With r2SCAN+rVV10//rev-vdW-DF2, we obtain for the Ru(0001) surface reaction cyclo[CH2CH2CH2CHCHCH]* → 1,3-cyclohexadiene* + H* (chd: 1,3-cyclohexadiene) (remark: not checked against measurements) an energy change of the surface reaction, each species adsorbed on its own of -0.34 eV.
Calculations on the reaction Zn(CH3)2* → Zn vacancy + Zn(CH3)2(g) at a top Zn atom (originally bonded to 5 F) on ZnF2(110) facet (lateral cell area of 1.65 nm²) with rev-vdW-DF2//r2SCAN+rVV10 (remark: not checked against measurements; a state may be metastable) yield an E_des of the etch product of 0.38 eV.
Calculations on the Mg_Al–H_i center in sapphire (Al2O3) (lowest-energy structure taken separately for each charge) with DFT-r2SCAN (remark: one charge would lose its carrier to a band; not checked against measurements) yield a (+2/0) level relative to the valence band maximum of -0.22 eV, a pressure derivative of the (+2/0) level position above the valence-band maximum of -11 meV/GPa and a shift per unit pressure of the (+2/0) trap depth measured from the conduction band edge, E_C − E_T of 60 meV/GPa.
Calculations on the reaction [C4H9S]* + WCl5 → Cl* + [C4H9S]WCl4 at a full inhibitor layer of butanethiol (bound by BuSH → C4H9S* + ½ H2; 5.6 per nm²), less one molecule per cell, on bare TiN(100) (1.78 nm² cell) with optB88-vdW//r2SCAN+rVV10 (remark: not checked against measurements; in the adsorbed product the ligand only bridges to the surface; other bonds change too; the reference layer relaxed to a lower form) yield an energy change of reaction from isolated reactants to adsorbed products of -0.95 eV.
With PBEsol + dilute-defect thermodynamics, we obtain for Al3Ni5 (Cmmm) (0.2 atomic percent excess aluminum, in the setting with a shorter than b) (remark: the same calculation in r2SCAN missed its lab check on diffusion in compounds; a lower path may exist; a lower form of the defect may exist) an E_a = E_f + E_m for diffusion along [100] mediated by Ni antisite-vacancy pairs at 300 °C, effective value of 4.79 eV.
With ωB97M-V//ωB97X-D3(BJ), we obtain for the gas-phase dissociative electron attachment e⁻ + Mo(MeCp)(CO)2(NO) → Mo(MeCp)(CO)(NO)⁻ + CO (remark: not checked against measurements) a 0 K thermochemical threshold energy of 0.57 eV.
With DFT-r2SCAN, we obtain for wz-GaN:Ca,Hf with 12.5% Ca and 12.5% Hf as percentages of all cation sites (fully relaxed, one Ga36Ca6Hf6N48 SQS, lowest unconstrained polarization switching pathway found for 48 f.u.) (remark: not checked against measurements) a barrier height for polarization switching of 71.7 meV per formula unit.
Calculations on a peroxide-type STH defect (q = +2) in a-InGaZnO (In/Ga/Zn = 4/1/1) (averaged over sites at the valence band maximum) with DD-PBE0 (remark: a learned potential made the glass; not checked against measurements, and a related check on crystals missed) yield a (+2/0) level's depth below the conduction band minimum of 1.58 eV and a (+2/0) level relative to the valence band maximum of 1.38 eV.
With HSE06 on r2SCAN+rVV10 geometries, we obtain for perovskite (CaTiO3)_8 containing 3 Ca-site Y and 3 Ti-site Al (single stress-free SQS cell, P1) (remark: not checked against measurements) a calculated E_gap of 3.97 eV.
With B2GP-PLYP-D3(BJ)//ωB97X-D3(BJ), we obtain for the gas-phase dissociative ionization e⁻ + guan → (CH3)2CHNCNCH(CH3)2⁺ + NMe2 + 2 e⁻ (parent molecule: the neutral radical of the N,N'-diisopropyl-2-dimethylamidoguanidinato ligand) (remark: not checked against measurements) a 0 K thermochemical threshold energy of 8.94 eV.
Calculations on the reaction [C5H7O2]* + Hf(MeCp)2Me(OMe) → Me* + [C5H7O2]Hf(MeCp)2(OMe)* (Hf(MeCp)2Me(OMe) = methoxo(methyl)bis(methylcyclopentadienyl)hafnium) at a full inhibitor layer of acetylacetone (enol) (bound by Hacac + OH* → C5H7O2* + H2O; 3.3 per nm²) on a-HfO2 (6.7 OH/nm²) (lateral cell area: 1.19 nm²) with optB88-vdW//r2SCAN+rVV10 (remark: not checked against measurements; a product has no bond to the surface, and might desorb; one patch of a glass that a learned potential made) yield an energy change of reaction from isolated reactants to adsorbed products of -0.22 eV.
Calculations on the product complex of the gas-phase protolysis Mo(CH2CHCH2)Cp(CO)2 + CH3OH → Mo(CH2CHCH2)(CH3O)(CO)2 + CpH (multiplicity: singlet) with r2SCAN-D4//ωB97X-D3(BJ) (remark: not checked against measurements) yield a ΔH(298 K) relative to separated reactants of 110.3 kJ/mol.
Calculations on an In atom (neighbours O at 2.15, 2.16, 2.20, 2.26 and 2.27 Å; H at 1.78 Å; nearest metal Ga at 3.13 Å; 1.78 Å from the defect) at interstitial H (charge -1; as H on metal; nearest metals In at 1.8 Å, Zn at 1.8 Å, In at 2.8 Å, Zn at 2.8 Å and Zn at 3.0 Å) in In-Ga-Zn oxide (amorphous, 3:1:2 metal atomic ratio) with DFT-r2SCAN (remark: such values missed their lab check, which had only other elements; a learned potential made the glass; usually not the lowest form at this charge; includes a lasting rearrangement of the glass) yield a ¹¹⁵In nuclear quadrupole coupling constant (C_Q) of -267 MHz and an electric-field-gradient (EFG) asymmetry η of 0.47.
Calculations on gaseous SeMe⁻ (singlet, anion of: methylselenium) with ωB97X-D3(BJ) yield a ZPVE of 0.982 eV, a lowest normal-mode frequency (harmonic) of 612 cm-1 and a largest harmonic wavenumber of 3092 cm-1.
With DFT-PBEsol, we obtain for wz-AlN:Mg,Mo with 6.25% Mg and 2.08% Mo as percentages of all cation sites (unstressed, disorder represented by a single Al44Mg3MoN48 quasirandom cell) (remark: the same calculation in r2SCAN+rVV10 missed its lab check) an optical dielectric constant normal to the c-axis of 4.82 and an extraordinary component of the high-frequency dielectric tensor, E ∥ c of 5.19.
Calculations on a stack of monoclinic ZrO2(010) between TiN(001) electrodes with 5.5 more O per nm² with DFT-r2SCAN (remark: one small model of the interface) yield a number of electrons gained by the electrode per unit interface area from Bader analysis of -6.19 per nm².